Computed values

* MgZnO2 (P-4m2), ε_biax = -1% in the (001) plane: PET-OMat-S (machine-learned potential) E_strain 0.908 meV atom⁻¹, direction-averaged in-plane stress σ_ip (positive for tension) -1.192 GPa
* Ba2AgAuO4 (C2/m), applied [100]–[001] shear of +3.38%: DFT (PBEsol) E_strain 2.162 meV atom⁻¹, shear stress component 1.173 GPa
* In4Sb3Bi (P-43m), ε_biax = +4.5% in the (001) plane: MACE-MPA-0 (machine-learned potential) E_strain 17.88 meV atom⁻¹, direction-averaged in-plane stress σ_ip (positive for tension) 1.716 GPa
* SrMg2N2 (P-3m1), +1.5% uniaxial deformation along [1-100]: DFT (r2SCAN) E_strain 1.680 meV atom⁻¹, uniaxial normal stress (compression negative) 2.604 GPa
* Mg2Hg4Se5S (Cm), ε_biax = +0.75% in the (100) plane: DFT (r2SCAN) E_strain 0.660 meV atom⁻¹, direction-averaged in-plane stress σ_ip (positive for tension) 0.511 GPa
* Al8P4As3Sb (P3m1), uniaxial [11-20] strain of -2.25%, laterally clamped: DFT (PBEsol) E_strain 4.865 meV atom⁻¹, uniaxial normal stress (compression negative) -3.147 GPa
* In5P4Sb (Cm), +1% uniaxial deformation along [100]: PET-OMAD-S+D3(BJ) (machine-learned potential) E_strain 0.675 meV atom⁻¹, uniaxial normal stress (compression negative) 0.853 GPa
* Ba3Sc2Cu2O5S2 (I4/mmm), uniaxial [001] strain of -2.25%, laterally clamped: DFT (PBEsol) E_strain 2.794 meV atom⁻¹, uniaxial normal stress (compression negative) -2.514 GPa